crystal, case, functional, remark, stable charge state at the VBM of GaN [e], thermodynamically stable charge state at EF = E_CBM in GaN [e]
Ga dangling bond (backed by three N) with Si in place of the Ga near the interface of SiO2 on the polar faces of GaN, "0.6 Å into the GaN from interface 1, the Ga face, (0001), of GaN against SiO2", TASK, one site in one model; shallow levels aren't counted, 2, 0.00